Computed values

crystal & system & functional & remark & passivation energy gain relative to 2 free H atoms (positive = bound), for charge 0 both with and without the added atoms [eV] & energy released on binding 2 free H atoms, for E$_F$ = E$_{CBM}$ of amorphous InGaZnO$_4$ [eV] \\
\hline
O vacancy decorated with 2 H near the interface of amorphous SiO$_2$ on amorphous InGaZnO$_4$ (model no. 2) & 0.4 Å into the amorphous SiO2 from interface 1 & HISS & one site in one model; includes a wider rearrangement of the stack; its depth differs with its charge; not checked against measurements & 4.56 & 4.56 \\